Simulation summary

Calculations on Sc4GeTe4 (R-3m) with r²SCAN yield a G of 12 GPa and a tensile modulus of 31 GPa.
With r²SCAN+rVV10, we obtain for Ba2SnTe3 (Pnma, orthorhombic) a G of 7 GPa and a tensile modulus of 19 GPa.